Simulation summary

When PbGeCSe [#156] (on the lattice of PbSnCSe) is calculated with rev-vdW-DF2, the mean distance to the nearest neighbour is 2.473 Å and the mean distance from the Ge site to its 3 nearest neighbours is 2.156 Å.
We ran DFT-LDA on GaScN2 [#8] (-2.25% biaxial strain in the (001) plane, other dimensions held) and found that its mean distance to the nearest neighbour is 1.940 Å, its shortest distance from Sc to its first shell of neighbours is 1.997 Å and its longest distance from Sc to its first shell of neighbours is 2.116 Å.
When Ga3AlP4 [Cm] (+2% biaxial strain in the (010) plane, other dimensions held) is calculated with r2SCAN meta-GGA, the mean distance to the nearest neighbour is 2.385 Å, the shortest distance from Ga to its first shell of neighbours is 2.385 Å and the longest distance from Ga to its first shell of neighbours is 2.404 Å.
We ran DFT (PBEsol) on delafossite CuYO2 [R-3m] (+2.25% shear strain between [0001] and [1-100]) and found that its mean distance to the nearest neighbour is 1.922 Å, its shortest distance from Y to its first shell of neighbours is 2.268 Å and its longest distance from Y to its first shell of neighbours is 2.268 Å.